First-principles data

spinel HgIn2S4, temperature: 300
functional: HSE06 hybrid DFT
maximum directional lattice thermal conductivity κ_lat at T = 300 K (BTE with HSE06 force constants): 1.90 W/(m·K)
isotopically pure mean κL at 300 K (HSE06, BTE): 1.90 W/(m·K)
4ph share of the total scattering rate of heat-carrying phonons at 300 K (HSE06 phonon BTE): 10.7 %
phonon mean free path at 50% cumulative lattice thermal conductivity at 300 K (BTE, HSE06): 21.7 nm
lattice contribution to the a-axis thermal conductivity at 300 K (HSE06 + BTE): 1.90 W/(m·K)
κ_lat along the b axis at 300 K from the phonon Boltzmann equation in HSE06: 1.90 W/(m·K)

half-Heusler YNiBi (F-43m)
functional: HSE06 hybrid DFT
maximum directional lattice thermal conductivity κ_lat at T = 300 K (BTE with HSE06 force constants): 7.65 W/(m·K)

CaO8Te3 (C2/c, No. 15), temperature: 300
functional: HSE06 hybrid DFT
maximum directional lattice thermal conductivity κ_lat at T = 300 K (BTE with HSE06 force constants): 6.02 W/(m·K)
isotopically pure mean κL at 300 K (HSE06, BTE): 4.11 W/(m·K)
4ph share of the total scattering rate of heat-carrying phonons at 300 K (HSE06 phonon BTE): 4.1 %
phonon mean free path at 50% cumulative lattice thermal conductivity at 300 K (BTE, HSE06): 31.2 nm
lattice contribution to the a-axis thermal conductivity at 300 K (HSE06 + BTE): 3.58 W/(m·K)
κ_lat along the b axis at 300 K from the phonon Boltzmann equation in HSE06: 2.63 W/(m·K)

MgP2Sn (I-42d, No. 122)
functional: HSE06 hybrid DFT
maximum directional lattice thermal conductivity κ_lat at T = 300 K (BTE with HSE06 force constants): 22.42 W/(m·K)